DFT results

Hf1 N3 Nb2 [P4/mmm] by PBE → density of states within about 0.4 eV of the Fermi energy 0.450 states/eV per atom